First-principles data

* a-Si$_{2}$N$_{2}$O surface with 1.7 NH$_{2}$ nm⁻², 3.4 OH nm⁻² and 3.4 NH nm⁻², tetrakis(ethylmethylamido)hafnium adsorbed, 1.18 nm² supercell: HSE06-D3(BJ)//r²SCAN+rVV10 (remark: not checked against measurements; crowded by its periodic images; one patch of a glass that a learned potential made; the slab has a lower form) energy of molecular adsorption, with negative values meaning bound -1.40 eV
* the reaction C2H6* → C2H5* + H* on Rh(211): RPBE//rev-vdW-DF2 (remark: not checked against measurements) ΔE of reaction with adsorbates at infinite separation -0.07 eV